Relaxed structures from a DFT study of an In vacancy near the interface of Al2O3 on cation-terminated In0.5Ga0.5As(001)

They can include metastable forms and reference structures, such as a clean host or a free molecule. Learned potentials proposed many of the starting structures, and made any amorphous part.

A periodic cell (Al116As96Ga56H4In55O196, charge -3), relaxed in HSE06:
523
Lattice="11.849 11.7451 0 -11.849 11.7451 0 0.4268 0.5867 31.418" pbc="T T T"
Ga 2.188 2.864 0.005
In -5.386 5.739 0.09
O -3.952 10.547 0.109
O 7.756 10.48 0.11
In 0.455 11.852 0.07
Ga -2.729 14.908 0.138
In -5.362 17.336 0.115
Ga -2.864 3.25 0.231
In -0.277 6.269 0.17
Ga 2.699 15.062 0.234
In -0.344 18.555 0.209
Ga -8.841 9.115 0.536
In -5.699 11.731 0.485
In 6.115 11.777 0.471
Ga -2.83 9.196 0.763
Ga 9.031 9.316 0.849
Ga 2.885 9.132 0.861
As 4.425 4.606 1.529
As 4.372 16.51 1.537
As -1.513 16.553 1.587
As 1.344 1.357 1.719
As 10.613 10.919 1.687
As -4.162 13.518 1.657
As 7.615 13.513 1.706
As -4.248 19.216 1.727
As -1.603 4.712 1.78
As 1.577 7.363 1.799
As -4.311 7.494 1.799
As 1.693 13.412 1.812
As 1.581 19.332 1.824
As -7.542 10.688 1.93
As -1.292 10.723 1.863
As 4.419 10.587 2.023
In 0.132 3.139 3.096
In -5.83 15.032 3.094
In 0.055 15.003 3.066
In 5.908 15.005 3.068
Ga 3.233 6.031 3.162
In -5.941 9.045 3.171
In 0.102 9.034 3.246
Ga 9.089 12.004 3.204
Ga -2.808 12.077 3.211
Ga -2.888 17.853 3.234
Ga 3.039 17.88 3.161
In 0.063 21.012 3.187
Ga -2.968 6.105 3.293
In 6.055 8.931 3.262
Ga -8.874 12.255 3.287
Ga 3.003 12.072 3.39
As 1.728 4.631 4.612
As -4.232 10.521 4.6
As 7.632 10.526 4.648
As 1.688 16.379 4.631
As -1.488 19.394 4.639
As -1.542 1.834 4.705
As -4.341 4.617 4.704
As -7.512 7.623 4.699
As -1.528 7.582 4.706
As 4.379 7.595 4.738
As -10.135 10.606 4.732
As 4.452 13.54 4.723
As -7.354 13.581 4.704
As -1.503 13.584 4.682
As -4.234 16.384 4.703
As 1.681 10.494 4.765
In 0.058 0.315 6.115
Ga 3.066 3.229 6.147
In 0.136 6.101 6.086
In 6.022 6.125 6.144
In -5.884 6.16 6.125
Ga -2.896 9.087 6.122
Ga 8.981 9.068 6.128
In -5.81 12.002 6.089
In 0.058 12.039 6.116
In 6.041 11.987 6.119
In 0.106 17.908 6.074
Ga -2.916 3.208 6.176
Ga -8.835 9.118 6.174
Ga 3.056 9.068 6.223
Ga -2.873 14.966 6.188
Ga 3.033 14.965 6.157
As 1.683 1.753 7.617
As -1.502 4.687 7.605
As 4.418 4.686 7.643
As -4.262 7.617 7.609
As 1.668 7.579 7.644
As 7.608 7.613 7.625
As -7.416 10.57 7.618
As -1.527 10.557 7.607
As 4.435 10.56 7.646
As 10.331 10.562 7.607
As -4.24 13.46 7.633
As 1.675 13.474 7.625
As -1.48 16.45 7.617
As 4.396 16.434 7.633
As 1.668 19.354 7.628
As 7.592 13.461 7.651
In 0.08 3.207 9.077
Ga 3.053 6.132 9.102
Ga -2.862 6.157 9.056
In -5.851 9.086 9.081
In 0.054 9.067 9.063
In 6.013 9.07 9.098
Ga -8.8 12.03 9.069
Ga -2.878 12.004 9.098
Ga 3.049 12.016 9.091
Ga 8.979 12 9.096
In -5.838 14.946 9.081
In 0.081 14.952 9.082
In 6.002 14.959 9.079
Ga -2.861 17.898 9.076
Ga 3.038 17.896 9.084
In 0.059 20.829 9.064
As -4.218 4.686 10.54
As 1.659 10.529 10.54
As -10.19 10.554 10.535
As 1.659 4.689 10.571
As -1.513 7.597 10.58
As 4.427 7.581 10.58
As -4.246 10.527 10.577
As 7.614 10.527 10.578
As -7.44 13.494 10.567
As -1.502 13.473 10.576
As 4.417 13.492 10.566
As 10.352 13.472 10.576
As -4.234 16.432 10.552
As 1.666 16.439 10.56
As -1.502 19.348 10.577
As 4.424 19.334 10.567
Ga -2.85 3.229 12.014
Ga 3.025 3.219 12.009
In -5.78 6.154 12.035
Ga -2.901 9.038 12.04
Ga 3.012 9.039 11.98
Ga 8.964 9.042 12.037
In -5.816 12.043 12.016
In 0.082 11.98 12.038
In 6.057 12.05 12.015
Ga -2.871 14.971 12.008
Ga 3.041 14.977 11.991
Ga 3.006 20.801 11.961
In 0.089 6.145 12.075
In 6.044 6.139 12.066
In 11.941 12.001 12.057
In 0.094 17.893 12.062
As -7.461 10.512 13.375
As 4.417 10.508 13.367
As 1.652 1.798 13.509
As 4.411 4.66 13.497
As -1.54 10.495 13.499
As 10.319 10.499 13.504
As 1.667 13.526 13.455
As 7.644 13.542 13.5
As -4.238 13.55 13.492
As -1.494 16.399 13.532
As 4.459 16.403 13.462
As 1.666 19.391 13.54
As -1.479 4.644 13.559
As -4.212 7.581 13.599
As 1.662 7.642 13.561
As -4.201 19.324 13.585
Ga -8.793 11.99 14.799
Ga 3.086 12.005 14.761
In -5.891 9.132 14.912
In 6.01 9.15 14.907
Ga -2.885 12.027 14.895
Ga 9.019 12.05 14.928
Ga 3.116 17.896 14.884
Ga 3.051 6.121 14.953
In -5.895 14.931 15.005
In 0.057 14.905 15.018
In 6.001 14.949 14.997
In -0.037 20.749 15.047
In 0.083 3.206 15.115
Ga -2.825 6.064 15.08
In -0.048 9.003 15.054
Ga -2.842 17.801 15.067
As 1.586 10.721 16.221
As -4.424 10.77 16.32
As 7.498 10.753 16.349
As 4.563 13.194 16.326
As 1.866 16.327 16.321
As 1.584 22.417 16.273
As 4.501 7.588 16.386
As -7.353 13.22 16.36
As 4.458 19.329 16.426
As 1.759 4.704 16.511
As -1.501 13.348 16.485
As 10.419 13.311 16.547
As -4.232 16.292 16.532
As 7.658 16.279 16.549
As -1.456 7.452 16.689
As -1.447 19.166 16.667
Ga 2.888 9.07 17.412
Ga -3.1 9.118 17.493
Ga 2.825 20.771 17.544
Ga 8.807 9.111 17.568
Ga 3.126 14.61 17.626
Ga -8.786 14.656 17.669
In -5.441 6.449 17.782
In 6.409 6.465 17.803
In 0.408 12.282 18.005
Ga -3.006 14.572 18.006
Ga 8.913 14.554 18.036
In 0.589 17.781 18.009
In -11.377 12.184 18.13
O 1.536 8.006 18.172
O 1.471 19.639 18.235
In 0.501 6.194 18.328
In -5.794 12.136 18.317
In 6.139 12.148 18.309
O -4.479 8.167 18.383
O 7.391 8.174 18.406
O 1.614 2.135 18.628
O 1.606 13.937 18.554
O -4.02 13.246 18.932
O 4.366 15.094 18.936
O 7.911 13.22 18.978
O -7.507 15.077 18.969
H -2.222 15.459 19.016
H -2.195 3.723 19.055
O -9.065 9.96 19.149
O 2.826 10.038 19.088
O -3.089 10.162 19.12
O 8.777 10.15 19.213
O 3.391 6.021 19.532
O 3.411 17.782 19.528
Al 1.377 8.993 19.603
O -7.524 12.439 19.64
O 4.367 12.469 19.584
Al -4.626 9.306 19.748
O -6.117 10.265 19.67
O 5.737 10.27 19.672
O 0.695 16.486 19.711
O 0.729 4.639 19.798
Al 4.598 4.838 19.808
Al 7.221 9.315 19.766
Al 4.612 16.593 19.795
O -5.768 17.593 19.791
O 6.108 17.572 19.781
Al 1.174 20.4 19.778
O -0.312 9.367 19.854
O -0.199 11.8 19.918
O -0.413 21.128 19.944
Al 1.155 14.795 20.03
Al 1.164 2.971 20.118
Al -1.642 10.657 20.124
Al 4.054 10.814 20.133
O 11.678 11.815 20.051
Al 10.212 10.713 20.218
Al -7.84 10.766 20.157
O -0.024 6.983 20.485
Al -7.47 13.985 20.617
Al 4.415 14.013 20.568
O 0.16 18.955 20.691
Al -3.826 13.23 20.753
Al 8.071 13.23 20.807
O -0.355 14.293 20.785
O -0.337 2.526 20.912
O -5.565 13.945 20.914
O 6.319 13.966 20.896
Al 3.13 6.822 21.01
O 2.31 8.337 20.953
O 2.607 14.718 21.038
Al 3.17 18.569 21.021
O 2.398 20.099 21.025
O 2.629 2.943 21.109
O -2.255 12.26 21.103
O -4.619 8.217 21.181
O 7.234 8.23 21.19
O 9.644 12.282 21.237
Al 0.512 17.367 21.22
Al 0.474 5.534 21.282
Al -5.585 6.702 21.348
Al -0.808 8.367 21.348
Al 6.24 6.722 21.364
O -2.227 9.562 21.408
O -7.062 15.776 21.389
O 4.778 15.765 21.37
O -3.261 14.856 21.477
O 8.609 14.856 21.548
O 9.623 9.722 21.604
Al -0.402 12.625 21.599
Al -0.789 20.266 21.566
O 3.217 10.649 21.78
O -8.598 10.668 21.834
Al 11.471 12.634 21.801
O -4.475 11.943 21.931
O 7.377 11.929 21.918
Al -1.532 15.062 21.907
Al -5.123 15.428 21.915
Al 6.759 15.431 21.923
Al -1.513 3.305 22.017
O 2.152 5.684 22.007
O 4.595 6.943 21.984
O 2.174 17.401 21.977
O 4.626 18.636 21.987
O -0.877 16.71 22.124
O -7.525 12.98 22.242
O 4.325 12.964 22.152
O -0.874 4.94 22.276
O -4.883 17.176 22.339
O 1.272 12.697 22.358
Al 3.085 15.82 22.412
O 6.982 17.178 22.353
Al 3.104 4.092 22.455
O -1.927 7.416 22.458
Al -3.325 8.572 22.487
Al 8.48 8.609 22.521
O 0.381 9.077 22.524
Al 2.198 9.275 22.466
O -10.567 12.691 22.543
O -1.944 19.205 22.487
Al 2.238 21.054 22.523
Al -5.838 12.838 22.637
Al 6.009 12.825 22.596
O 0.434 20.984 22.668
Al -2.833 11.513 22.798
Al 2.89 12.128 22.801
Al 9.042 11.443 22.863
Al -8.937 12.104 22.922
O -0.946 11.465 22.992
O -0.82 14.101 23.223
O -0.785 2.33 23.322
O 10.922 11.519 23.283
O -5.278 14.441 23.368
O 6.525 14.427 23.354
Al -1.568 17.766 23.412
Al -1.559 6.088 23.531
O 1.65 3.788 23.605
O 2.958 8.147 23.619
O 1.613 15.496 23.57
O 2.958 19.806 23.619
O 4.206 4.771 23.698
O -3.267 9.983 23.651
O 8.416 9.98 23.715
O 4.174 16.454 23.69
Al 3.861 6.587 23.801
O -4.218 7.709 23.822
O 7.589 7.662 23.78
Al -0.001 10.263 23.805
Al 1.048 13.814 23.771
Al 3.865 18.263 23.775
O -2.976 12.922 23.947
Al 1.12 2.113 23.959
O 8.848 12.914 23.964
Al -4.505 17.705 24.022
Al -4.58 6.005 24.055
O 1.837 10.358 24.05
O 2.045 22.084 24.142
O -2.857 16.867 24.167
Al 0.118 22.121 24.165
O -2.881 5.219 24.278
O 2.808 13.044 24.337
O -0.034 6.427 24.392
O -5.644 12.205 24.399
O 6.172 12.188 24.363
O -9.037 13.085 24.434
O -0.114 18.087 24.385
Al -4.483 13.517 24.617
Al 7.337 13.504 24.589
O 5.389 18.497 24.641
Al 1.257 5.195 24.68
Al 1.189 16.857 24.679
O 5.317 6.794 24.761
Al -1.522 13.446 24.906
Al 10.337 13.408 24.917
O -1.082 21.114 25.039
Al 8.096 8.871 25.087
Al -3.624 8.966 25.084
Al 2.448 8.999 25.087
Al 2.493 20.607 25.104
O 2.698 6.025 25.213
O -0.791 9.608 25.224
O 0.252 13.196 25.212
Al 5.081 16.321 25.207
Al -6.755 16.448 25.245
O -4.985 16.543 25.25
O 6.824 16.474 25.206
O 2.632 17.702 25.182
O 6.293 9.5 25.396
O -5.482 9.555 25.381
O 0.27 1.821 25.523
O -2.318 7.597 25.476
O -2.506 19.177 25.583
Al -0.585 19.468 25.604
Al -3.316 4.13 25.732
Al -0.4 7.825 25.674
Al -3.272 15.889 25.719
O -1.669 3.337 25.795
Al -6.329 8.086 25.81
Al 6.06 11.19 25.83
O -1.573 15.129 25.772
Al -5.776 11.231 25.888
Al 3.692 13.187 25.873
O 4.634 14.737 25.944
Al 5.387 8.111 25.962
Al -8.15 13.259 25.955
O -7.165 14.807 25.962
O 7.794 14.236 26.068
O -3.972 14.265 26.072
O 1.096 20.242 26.106
O 0.282 22.804 26.083
O 1.137 4.371 26.231
O 1.275 8.36 26.19
O 3.74 8.763 26.235
O 3.81 20.223 26.206
O 9.726 12.21 26.282
O -2.083 12.257 26.273
O 1.061 16.051 26.258
Al 10.163 10.433 26.476
O 4.569 11.788 26.522
O 8.521 9.674 26.627
O -7.289 11.811 26.557
O -3.222 9.702 26.681
Al -1.536 10.519 26.717
Al 0.729 12.819 26.839
O 4.569 17.093 26.832
Al -0.221 3.41 26.858
O 4.595 5.405 26.896
Al 2.663 16.812 26.932
Al 2.683 5.147 26.987
O -0.674 6.611 26.969
Al -2.427 6.657 26.975
O -5.189 7.418 26.999
O -0.688 18.295 27.003
O 6.61 7.467 27.126
O 0.25 11.204 27.078
Al -11.112 12.571 27.053
O 2.394 13.229 27.104
O -9.48 13.322 27.132
Al -0.401 15.455 27.086
Al -2.464 18.363 27.124
O -3.18 5.099 27.236
O 6.93 11.998 27.2
O -4.913 12.059 27.223
Al 8.402 12.993 27.32
O -3.084 16.748 27.298
Al -3.383 12.998 27.379
Al 0.762 21.63 27.435
Al 2.609 8.118 27.605
Al -6.945 15.431 27.722
Al 4.859 15.41 27.708
Al 2.989 19.664 27.732
O -0.907 21.207 27.848
O 1.939 6.47 27.942
O -0.294 13.857 27.86
O 2.009 18.194 27.856
O -0.379 1.983 27.972
Al -4.156 8.795 28.044
Al 7.689 8.842 28.052
Al 5.749 18.056 28.122
O 3.173 3.873 28.162
Al 5.639 6.327 28.173
O -0.979 9.447 28.211
O 3.114 15.554 28.152
Al 0.267 6.125 28.332
O 2.237 21.093 28.339
O -2.896 7.47 28.392
O 4.197 7.579 28.404
Al -6.483 12.127 28.415
Al 5.415 12.123 28.362
O 4.906 13.84 28.436
Al 0.348 18.006 28.385
O 0.956 23.164 28.418
O -0.106 4.411 28.458
O -5.733 9.616 28.453
O -6.924 13.868 28.469
O 8.687 14.504 28.466
O 6.256 16.336 28.455
O -5.54 16.352 28.471
O -2.893 19.257 28.504
O 6.15 9.673 28.559
Al 0.373 10.445 28.637
O -3.013 14.379 28.553
O 4.372 19.141 28.614
O 1.972 9.548 28.686
Al 3.083 13.701 28.737
Al -8.773 13.781 28.741
Al 7.996 16.095 28.749
O -0.03 16.298 28.664
O -2.606 12.029 28.809
Al -3.811 15.929 28.765
O 9.221 12.216 28.905
O 3.727 11.896 29.128
Al 10.123 13.684 29.131
O -8.184 11.967 29.164
Al -1.318 13.198 29.218
O 8.656 9.664 29.322
Al -1.676 20.374 29.317
Al -1.784 8.418 29.448
Al -9.524 10.877 29.381
Al 5.219 8.534 29.477
O -3.343 9.474 29.51
O -5.333 7.076 29.649
O -0.39 7.059 29.62
Al -6.454 8.504 29.593
O -0.215 19.108 29.564
O -0.103 11.809 29.717
O 6.181 7.071 29.802
Al 3.041 10.475 29.769
Al -3.776 11.119 29.771
Al 8.071 11.202 29.775
O -5.328 12.001 29.836
O 6.518 12.086 29.82
O 1.767 2.382 29.913
Al 0.44 3.546 29.917
O 1.731 13.877 29.885
Al 0.664 15.293 30.006
O -1.178 2.894 30.513
O -3.582 4.791 30.477
O -0.944 14.463 30.545
O -3.521 16.465 30.461
O 4.176 9.369 30.589
H 4.157 14.98 30.677
H -7.81 15.251 30.787
O 1.195 4.713 31.006
O 1.541 16.383 31.041
O 2.103 22.133 30.987
O -7.025 8.903 31.123
O -1.389 20.605 31.088
O -1.335 8.696 31.16
O 2.15 10.788 31.244
